amorphous InGaZnO4, O atom (bonded to 2 Ga and 1 Zn at 1.84 to 1.93 Å), non-defective cell, melt-quench realization 2 by LAK on r2SCAN geometries (remark: such values missed their lab check; a learned potential made the glass) => quadrupole coupling C_Q of ¹⁷O 3.94 MHz
the reaction CH3C(O)CC(CH3)O* → CH3CCC(CH3)O* + O* on Mo(110) by RPBE//rev-vdW-DF2 => activation barrier from the adsorbed reactant 0.47 eV
gaseous Si(tBu)F3, name: (tert-butyl)trifluorosilane by PBE0-D3(BJ)//ωB97X-D3(BJ) (remark: not checked against measurements) => vertical ionization energy 10.70 eV, adiabatic ionization energy 9.67 eV
gaseous SrMe, name: methylstrontium by ωB97X-D3(BJ) => Sr-C distance 2.504 Å
4H-SiC, Ta replacing Si, 4H phase, silicon k position, q = +1, 1×10²⁶ defects/m³, orientation-averaged, no scattering by free electrons or holes by PBEsol (partly with r2SCAN force constants) + T-matrix and Boltzmann transport (remark: the same calculation in r2SCAN missed its lab check on dopants that give free carriers; the defect's scattering is probably a little low; from a small supercell, whose images affect the defect strongly) => lattice thermal conductivity at 300 K (with only the defect's force-constant change) 260 W/(m K)
reaction Ta(CH3)3Cl2(g) + 3/2 Si2H6(g) → TaSi2(s) + SiCl2(g) + 3 H2(g) + 3 CH4(g) by r2SCAN+rVV10//rev-vdW-DF2 (remark: this method missed its lab check, putting depositions too far uphill) => electronic reaction energy -2.69 eV, reaction free energy with each gas at 1 bar (200 °C) -4.83 eV, reaction free energy with each gas at 1 bar (300 °C) -5.28 eV, reaction free energy with each gas at 1 bar (400 °C) -5.73 eV
dissociation of adsorbed SiH3Cl into SiH3* and Cl* on Si-terminated Mo3Si(110) by RPBE//rev-vdW-DF2 => activation barrier from the adsorbed reactant 0.29 eV, energy of the transition state relative to the gas-phase reactant -0.61 eV
B4 ZnO, Re replacing Zn by HSE06 => emission width at 300 K (hole capture at charge +2) 0.60 eV